## bare β-Si3N4(0001), adsorbed product of the step SiMe3(NMe2) → SiMe3* + NMe2*, coverage 0.67 per nm²
r2SCAN on r2SCAN+rVV10 geometries results
remark: the surface is metastable, as it has a lower form; the product may have lower forms
adsorbate-induced vacuum level shift relative to the adsorbate-free surface: -0.83 eV

## hydroxylated (-111) surface of monoclinic HfO2 with 2.3 terminal and 2.3 bridging OH groups per nm², adsorbed product of the step O-H* + MoO2Cl2 → O-MoO2Cl* + HCl, surface concentration Γ = 0.76 nm⁻²
r2SCAN on r2SCAN+rVV10 geometries results
remark: the product may have lower forms
adsorbate-induced vacuum level shift relative to the adsorbate-free surface: 0.30 eV